optB86b-vdW run on Co1 Cr2 Pb1 [Fm-3m] finished: magnetization M = 1.8 Bohr magnetons per atom
GGA-PBEsol run on Ge7 Ir7 Pt1 Si1 [Cm], on the lattice of PtNi7Ge7Si finished: DOS within ~0.4 eV of EF = 0.366 states/eV per atom